Simulation summary

## AlTlF$_{4}$ (space group I4/mcm)
PW91 results
effective mass of electrons: 0.54 mₑ

## NiBr2, sheet
PBE results
remark: without LO-TO splitting
top zone-centre optical mode: 206 1/cm

## FeGa2Te4 (space group P-42m), -1% biaxial strain in the (001) plane
PBE results
lattice parameter a: 5.915 Å
c lattice constant: 6.154 Å
crystal density: 5.442 g/cm^3
mean nearest-neighbour (NN) spacing: 2.619 Å
d$_{min}$(Te–first shell): 2.596 Å
longest Te bond length in the first coordination shell: 2.676 Å

## MnAgP (space group P-62m)
PBE results
remark: not the ground state
N(E) within ~0.2 eV of E$_{F}$: 0.823 states/eV per atom
spin polarisation in the vicinity of the Fermi level: -29.29 %
maximum atom-resolved spin moment: 3.916 μ_B